Computed values

At the r2SCAN+U level, KLiUBr6 (No. 163) shows an E_hull of 10 meV per atom and a ρ_calc of 3.97 g/cm3. When Mg5(CO3)4(OH)2·4H2O (P21/c) is measured, the formation enthalpy is -6514.9 kJ/mol for Mg5(CO3)4(OH)2(H2O)4, or -1.8249 eV/atom (hydromagnesite, 298.15 K). According to r2SCAN+rVV10, hydromagnesite (Mg5(CO3)4(OH)2·4H2O) has an E_f of -1.81 eV atom⁻¹. At the r2SCAN level, Hf6CuBi2 (No. 189) shows a n(Hf 5d) per atom summed over filled states of 3.1, a normalized first moment of the occupied Hf 5d projected density of states about E_F of -1.81 eV, a n(Cu 3d) per atom summed over filled states of 9.5, a normalized first moment of the occupied Cu 3d projected density of states about E_F of -3.91 eV, a n(Bi 6s) per atom summed over filled states of 1.5 and a normalized first moment of the occupied Bi 6s projected density of states about E_F of -12.09 eV. According to r2SCAN, Mg8AgZn2 (No. 12) has a shortest Mg–Zn distance of 2.74 Å and a shortest Mg–Ag distance of 2.80 Å. At the r2SCAN level, Y3Co7B2 (No. 166) shows a calculated electronic band gap of 0.00 eV. According to r2SCAN, Ti4NiGa3 (No. 25) has an average volume of titanium atoms by Bader partitioning of 11.7 Å³, an average volume of nickel atoms by Bader partitioning of 17.8 Å³ and an average volume of gallium atoms by Bader partitioning of 19.4 Å³. According to r2SCAN+rVV10, LaCuBi2 (No. 129) has a Drude plasma frequency of 4.97 eV, an rms electron group velocity at E_F of 9.45 ×10⁵ m/s, a ρ_0 × λ of 20.9 ×10⁻¹⁶ Ω m², an ω_p,min of 2.17 eV, a maximum plasma frequency of 5.89 eV and a ρλ product along the best axis of 15.6 ×10⁻¹⁶ Ω m². According to r2SCAN, Bi12O16F5 (No. 2) has a magnetization of 0.022 T.